Calculated properties

With r2SCAN+D3(BJ), we obtain for V2Se5 (Pmmn, No. 59) an atomic volume of 28.3 A^3/atom.
With DFT (LDA), we obtain for V2Fe3Al (P4/mmm) an average DOS within approximately ±0.2 eV of the Fermi level of 0.965 states/eV per atom, a spin polarization around the Fermi energy of 42.20 % and a maximum local spin moment of 0.622 μB.
Calculations on Al2Ti6O (Fm-3m, No. 225) with SevenNet-0 (machine-learned potential) yield a Voigt–Reuss–Hill shear modulus of 33.26 GPa, a Young's modulus E in the Hill approximation of 93.10 GPa, an elastic constant C11 of 183.8 GPa, an elastic constant C12 of 140.1 GPa, an elastic constant C44 of 44.11 GPa and a ν (Hill average) of 0.400.
Calculations on Ti2Rh2Co2ZnAl (Fmm2) with DFT-r2SCAN yield an atomic volume of 13.1 A^3/atom.
With DFT-HSE06, we obtain for Al2ScY5O2 (Amm2, No. 38) an average DOS within approximately ±0.2 eV of the Fermi level of 0.569 states/eV per atom.
Calculations on CaCrIrGe2 (I-4m2) with BLYP yield a calculated electronic band gap of 0.00 eV.
With Stillinger-Weber (force field), we obtain for ZnHgSeTe (Pmm2, No. 25) an atomic volume of 28.0 A^3/atom.
Calculations on CoNaCs2C6N6 (Fm-3m, No. 225) (under biaxial strain of +2.4% in the (001) plane) with DFT-r2SCAN yield a strain-induced change in total energy of 3.554 meV per atom and an average in-plane stress (σ_xx + σ_yy)/2 (tensile > 0) of 1.282 GPa.
With DFT-r2SCAN, we obtain for Ga3Ag2Sr (P6/mmm, No. 191) an atomic volume of 20.1 A^3/atom.
With DFT (LDA), we obtain for LuAsO3 (R3m, No. 160) an atomic volume of 15.7 A^3/atom.
Calculations on Pt3Mn2 (I4/mmm, No. 139) with optB88-vdW (remark: not the ground state; doubtful: it includes the strain energy of another functional's geometry) yield an E_f of -0.31 eV per atom.
With DFT-PBEsol, we obtain for AlNiLa2O6 (R-3, No. 148) (NM calculation) an atomic volume of 10.9 A^3/atom.
Calculations on MgRuBa2N (P4/mmm, No. 123) with PBEsol+DMFT yield a largest lasting magnetic moment of any d shell in the paramagnetic regime of 0.079 μB, a largest instantaneous d-shell moment m_inst of 1.490 μB and a mass enhancement m*/m of 1.083.
With PET-OMat-S (machine-learned potential), we obtain for orthorhombic PbCsBr3 (Pnma, No. 62) an E_f of -1.46 eV per atom.
Calculations on Mg3Al (I4/mmm) with PET-OMAD-S (machine-learned potential) yield an atomic volume of 20.5 A^3/atom.
Calculations on Pb4SnS2Te3 (I4mm, No. 107) (under biaxial strain of -0.8% in the (001) plane) with DFT-PBEsol yield a strain-induced change in total energy of 1.691 meV per atom and an average in-plane stress (σ_xx + σ_yy)/2 (tensile > 0) of -1.119 GPa.
Calculations on Cu5Rh (R32, No. 155) with PET-OMat-S (machine-learned potential) yield an elastic constant C44 of 40.23 GPa, a ν (Hill average) of 0.353, an aggregate compressional wave velocity V_P of 4.872 km s⁻¹, a polycrystalline shear wave velocity of 2.321 km s⁻¹ and a θ_D from elastic constants of 336.4 K.
With DFT-r2SCAN, we obtain for AuAgPb4O6 (Cmcm, No. 63) (under 20 GPa) a cell parameter a of 12.91 Å, a b-axis length of 5.229 Å, a c-axis lattice parameter of 9.893 Å, a crystal density of 12.23 g/cc, a mean nearest-neighbour distance of 2.149 Å and an average distance from the Pb site to its 7 nearest neighbors of 2.557 Å.
With DFT (LDA), we obtain for Cr2FeGaN (P4/mmm) (remark: doubtful: it includes the strain energy of another functional's geometry) an E_f of -0.29 eV per atom.
With RPA@r2SCAN, we obtain for NaHSe (P2_1/m, No. 11) (remark: doubtful: it includes the strain energy of another functional's geometry) an E_f of -0.73 eV per atom. As measured, NaHSe (II, R-3m) has a formation enthalpy of -116.3 kJ/mol.
Calculations on NbPtAg3Pd (Pm) (Amm2 order) with DFT-PBEsol yield an average DOS within approximately ±0.4 eV of the Fermi level of 0.563 states/eV per atom and an energy relative to the Pm ordering of -5.217 meV per atom.
Calculations on BaPdLiGa (R3m) with SevenNet-0 (machine-learned potential) yield an atomic volume of 24.5 A^3/atom.
With RS-DDH, we obtain for Ca3In2O6 (I4/mmm) (at 3 GPa) a calculated electronic band gap of 3.18 eV.
Calculations on full-Heusler GaRu2Ti with DFT-PBEsol yield an atomic volume of 13.7 A^3/atom.